Computed values

formula  symmetry  case  theory  remark  result
O1 Sn1  Pmn2<sub>1</sub>  +4.5% shear strain between [100] and [001]  mTASK  -  direction-averaged hole mass m<sub>h</sub> (harmonic mean) 0.700 mₑ
Cs3 F3 Mo1 O3  R3  -  AM05  doubtful: it includes the strain energy of another functional's geometry  formation energy per atom -2.6 eV/atom
Al1 As1 In3 P2 Sb1  Ima2  +1% biaxial strain in the (001) plane  DFT-r2SCAN  -  energy relative to the unstrained structure 1.447 meV/atom; mean in-plane stress (negative in compression) 0.856 GPa
C<sub>5</sub>H<sub>3</sub>ClN<sub>2</sub>O<sub>2</sub>  P1  -  HSE06+D3(BJ)  -  calculated band gap 3.7 eV